Sn2HfO4 [P4_2/mbc], at the lattice parameters of Sn2TiO4
functional: DFT (PBEsol)
remark: without LO-TO splitting
ω_max(Γ): 685 cm-1

TaSe4 [P4/mcc]
functional: PET-OMAD-S (machine-learned potential)
remark: without LO-TO splitting
ω_max(Γ): 222 cm-1

CdAl2SeTe3 [P1], uniaxial strain ∥ [010]: +3%
functional: r2SCAN meta-GGA
remark: without LO-TO splitting
ω_max(Γ): 345 cm-1

MgSnO3 [P2_1/m]
functional: r2SCAN+D3(BJ)
remark: without LO-TO splitting
ω_max(Γ): 768 cm-1

CdHg3S2Te2 [R3m]
functional: DFT (PBEsol)
remark: without LO-TO splitting
ω_max(Γ): 264 cm-1

GaBPSb [I2_12_12_1]
functional: r2SCAN meta-GGA
remark: without LO-TO splitting
ω_max(Γ): 610 cm-1

Ti2GeAsTe2 [P-4m2]
functional: rVV10
remark: without LO-TO splitting
ω_max(Γ): 279 cm-1

ZrIr2Zn [P4/mmm], ε_biax = +0.75% in the (110) plane
functional: HSE12s
remark: without LO-TO splitting
ω_max(Γ): 222 cm-1

ordered InP0.2Sb0.8 [R3m], ε_biax = -1.5% in the (0001) plane
functional: DFT (PBEsol)
remark: without LO-TO splitting
ω_max(Γ): 296 cm-1

RbCaCO3F [P-6m2]
functional: r2SCAN+D3(BJ)
remark: without LO-TO splitting
ω_max(Γ): 1481 cm-1

Ag3CuCl4 [I-42m], ε_biax = +2.4% in the (100) plane
functional: r2SCAN meta-GGA
remark: without LO-TO splitting
ω_max(Γ): 233 cm-1

Ca3Ta2O8 [C2/m]
functional: r2SCAN meta-GGA
remark: without LO-TO splitting
ω_max(Γ): 906 cm-1